Simulation summary

formula, system, method, remark, segregation energy from the same sort of site in bulk MoSi2 (negative if bound) (most stable site) [eV]
"Ni occupying Si sites at a symmetric tilt boundary in C11b MoSi₂ (boundary plane (112), tilt axis [1-10])", 1.22 at/nm² of solute, r2SCAN, not checked against measurements, -1.16